First-principles data

Compound & Space group & System & Theory & Remark & Density of states within about 0.4 eV of the Fermi energy [states/eV per atom] \\
\hline
B2 CoAl & Pm-3m & Zn substituting for Al, 12.5% Zn & LDA (VWN) & - & 0.455 \\
PbGe$_{3}$ & P6$_{3}$mc, hexagonal & gallium substituting for lead, 1 out of 8 & PBEsol & doubtful & 0.161 \\